[DFT-PBEsol] TiVMo₂O₆ in R3, no. 146, +3.6% equibiaxial strain in (0001) (remark: doubtful: it relaxed to a cell whose proportions differ from the given one's by over 8%): softest optical mode frequency at q = 0 (negative if unstable) = -80.08 cm-1
[hybrid DFT (HSE06)] BaSr3Ca4Sn4 in Pm: volume = 36.1 A^3/atom
[rVV10] GeZr₄S₃Se₇ in P3m1, no. 156: bulk modulus B0 = 36 GPa
[r2SCAN+D3(BJ)] Cl₃F in Cmc2₁, no. 36: formation energy per atom = -0.32 eV per atom
[DFT (r2SCAN)] CuMgBi in C2/m, no. 12: N(E) within ~0.2 eV of EF = 0.240 states/eV per atom
[DFT (r2SCAN)] CsHO in Cmc21, +3% biaxial strain in the (001) plane, other dimensions held: static k value = 14.0
[r2SCAN+SOC] Ag2CdSe4 in I41/a: formation energy per atom = -0.12 eV per atom
[DFT-PBEsol] ordered TiPdGe₀.₅Si₀.₅ in R3m, no. 160, +2.4% equibiaxial strain in (0001), other strain components zero (remark: doubtful): static k value = 27.6